Formula & Symmetry & Method & Drude plasma energy ħΩ_p [eV] & RMS Fermi velocity [×10⁵ m/s] & ρ_0 × λ [×10⁻¹⁶ Ω m²] & Lowest plasma frequency ω_p [eV] & Largest principal plasma frequency [eV] & Resistivity × MFP along the best axis [×10⁻¹⁶ Ω m²] \\
\hline
CaFe2Ge2 & #12 & r2SCAN & 2.02 & 2.82 & 35.7 & 1.47 & 2.30 & 28.8 \\
Ac2MnSbS6 & P21/c & r2SCAN & 0.87 & 2.35 & 183 & 0.73 & 0.98 & 168 \\
La3MnCo8 & #160 & r2SCAN & 1.73 & 1.51 & 27.9 & 1.00 & 1.99 & 21.9 \\
CoNiZn2 & #123 & r2SCAN & 5.72 & 7.13 & 12.0 & 5.25 & 6.56 & 10.3 \\